We ran r2SCAN meta-GGA on Pd6Au5In in Cmmm and found that its permittivity at 633 nm (ε1) is -7.8 and its permittivity at 633 nm (ε2) is 18.
When Zr2NbIn in P4/mmm is calculated with r2SCAN meta-GGA, the permittivity at 633 nm (ε1) is 5.5 and the permittivity at 633 nm (ε2) is 17.
We ran r2SCAN meta-GGA on MnFe3 in No. 223 and found that its permittivity at 633 nm (ε1) is -5.9 and its permittivity at 633 nm (ε2) is 27.
We ran r2SCAN meta-GGA on Zr4Mn7Ge6 in No. 229 and found that its permittivity at 633 nm (ε1) is 0.78 and its permittivity at 633 nm (ε2) is 18.
We ran r2SCAN meta-GGA on La2CoIrN in No. 123 and found that its permittivity at 633 nm (ε1) is 1.2 and its permittivity at 633 nm (ε2) is 24.
When SrInAl in No. 12 is calculated with r2SCAN meta-GGA, the permittivity at 633 nm (ε1) is 6.6 and the permittivity at 633 nm (ε2) is 30.
We ran r2SCAN meta-GGA on CoIrSe6 in No. 2 and found that its permittivity at 633 nm (ε1) is 12 and its permittivity at 633 nm (ε2) is 17.
When Rb2LiNiCl6 in No. 164 is calculated with r2SCAN+U+rVV10, the permittivity at 633 nm (ε1) is 2.5 and the permittivity at 633 nm (ε2) is 0.36.
When Ir2AgB2 in I4/mmm is calculated with r2SCAN meta-GGA, the permittivity at 633 nm (ε1) is 6.7 and the permittivity at 633 nm (ε2) is 29.
We ran r2SCAN meta-GGA on Mg4Pt2InSi in No. 187 and found that its permittivity at 633 nm (ε1) is -3.3 and its permittivity at 633 nm (ε2) is 20.
When Ni3GeS in No. 26 is calculated with r2SCAN meta-GGA, the permittivity at 633 nm (ε1) is -0.83 and the permittivity at 633 nm (ε2) is 19.
When La2Pt2GeAs in No. 187 is calculated with r2SCAN meta-GGA, the permittivity at 633 nm (ε1) is -0.84 and the permittivity at 633 nm (ε2) is 13.
When Cu4AuGa in Pmmn is calculated with r2SCAN meta-GGA, the permittivity at 633 nm (ε1) is -13 and the permittivity at 633 nm (ε2) is 6.1.
When ZrTiRh4Zn2 in No. 123 is calculated with r2SCAN meta-GGA, the permittivity at 633 nm (ε1) is -0.71 and the permittivity at 633 nm (ε2) is 17.
When LaTi2Pt2 in No. 139 is calculated with r2SCAN meta-GGA, the permittivity at 633 nm (ε1) is -4.1 and the permittivity at 633 nm (ε2) is 22.
We ran r2SCAN meta-GGA on FeNiPt2 in No. 123 and found that its permittivity at 633 nm (ε1) is -3.9 and its permittivity at 633 nm (ε2) is 33.
When NiPtCuIn in No. 216 is calculated with r2SCAN meta-GGA, the permittivity at 633 nm (ε1) is -5.8 and the permittivity at 633 nm (ε2) is 19.
When CaAu4Sn5 in No. 71 is calculated with r2SCAN meta-GGA, the permittivity at 633 nm (ε1) is -9.7 and the permittivity at 633 nm (ε2) is 20.
When Mg2Ag3Au4 in No. 12 is calculated with r2SCAN meta-GGA, the permittivity at 633 nm (ε1) is -17 and the permittivity at 633 nm (ε2) is 6.1.
When MnNi2Cu in No. 123 is calculated with r2SCAN meta-GGA, the permittivity at 633 nm (ε1) is -2.9 and the permittivity at 633 nm (ε2) is 17.
We ran r2SCAN meta-GGA on Y2RuPd in Fm-3m and found that its permittivity at 633 nm (ε1) is -5.9 and its permittivity at 633 nm (ε2) is 12.
We ran r2SCAN meta-GGA on Sc5Ni3 in No. 193 and found that its permittivity at 633 nm (ε1) is 2.3 and its permittivity at 633 nm (ε2) is 17.
We ran r2SCAN meta-GGA on Sc4CO3 in Pm-3m and found that its permittivity at 633 nm (ε1) is -3.4 and its permittivity at 633 nm (ε2) is 2.4.
When Y2Mg3Ga4 in No. 64 is calculated with r2SCAN meta-GGA, the permittivity at 633 nm (ε1) is -6.5 and the permittivity at 633 nm (ε2) is 26.